Simulation summary

According to LDA, a (100) slab of Fe$_{4}$Pt$_{4}$Ni (space group I4/mmm, tetragonal) (film thickness 8.1 Å) has a magnetic moment of 1.5 μB/atom.
According to PBEsol, the (100) surface of Li3UO4 (space group I4/mmm) (11.1 Å film) has a magnetic moment of 0.1 μB/atom.
According to HSE06, RuCu$_{4}$Au$_{4}$ (space group I4/mmm, tetragonal) has a magnetic moment of 0.2 μB/atom.
According to HSE06, Ti2V2GaS8 (space group Imm2) has a magnetic moment of 0.4 μB/atom.
At the HSE06 level, a (110) slab of Fe$_{2}$Ir$_{3}$Zn (space group P4/mmm, tetragonal) (film thickness 5.7 Å) shows a magnetic moment of 1.5 μB/atom.
According to HSE06, a (10-10) slab of Zr$_{2}$NiZn$_{3}$ (slab thickness of about 9 Å, surface indexed in the ordered cell) has a magnetic moment of 0.3 μB/atom.
At the TM level, a (110) slab of WRhPt$_{3}$Ni (space group Cmcm, orthorhombic) (film thickness 8.1 Å) shows a magnetic moment of 0.1 μB/atom.
At the PBEsol level, TaNbFe$_{6}$ (space group P4/mmm, tetragonal) shows a magnetic moment of 0.7 μB/atom.
At the sX-LDA level, a (11-20) slab of RbMgCrBr$_{6}$ (t ≈ 10 Å, outermost Br atoms replaced with I) shows a magnetic moment of 0.3 μB/atom.
According to PBEsol, a (10-10) slab of LiOsF$_{6}$ (space group R-3, rhombohedral) (film thickness 4.6 Å) has a magnetic moment of 0.4 μB/atom.
At the LDA+U level, Cs$_{2}$CuMnI$_{6}$ (space group I4/mmm, tetragonal) shows a magnetic moment of 0.4 μB/atom.
At the r2SCAN level, the (10-10) surface of Ru5Co (space group R32) (8.0 Å film) shows a magnetic moment of 0.7 μB/atom.